Simulation summary

compound	symmetry	system	functional	remark	result
Hf2Ga2N	P63/mmc, no. 194	(10-10) surface plane	r²SCAN	on (10−10), with the saddle 0.06 eV below the gas	barrier to splitting gaseous H2 in r2SCAN 0 eV
SrCaCu4	Imm2	-	r²SCAN	-	bulk modulus 56 GPa